Simulation summary

## vacuum-separated HfO2 (010) slab containing 6 cation planes and constructed from the non-centrosymmetric orthorhombic structure (space group Pca2_1), polar axis c, 2×1 cell, bare, doped with 2 N for O and 1 O vacancy per 53 Å² cell, dopants in the second cation layer at the face with the higher vacuum level before doping
r2SCAN+rVV10 results
remark: this method missed its lab check; the doped film is only metastable with the dopants in the middle; includes a rearrangement of a face with the dopants in the middle
ΔE_seg referenced to the centre of the slab (negative favours segregation): -0.139 eV per N

## a free-standing (001) film of 6 cation layers cut from antipolar orthorhombic (Pbca) Hf0.5Zr0.5O2, indexed on a 10.0 × 5.2 × 5.1 Å cell, Hf and Zr in alternate planes, bare, doped with 2 N for O and 1 O vacancy per 53 Å² cell, dopants in the outermost cation layer
r2SCAN+rVV10 results
remark: this method missed its lab check; includes a lasting rearrangement of the host; the doped film is only metastable with the dopants in the middle; includes a lasting rearrangement of the host with the dopants in the middle; includes a rearrangement of a face with the dopants in the middle
ΔE_seg referenced to the centre of the slab (negative favours segregation): -0.514 eV per N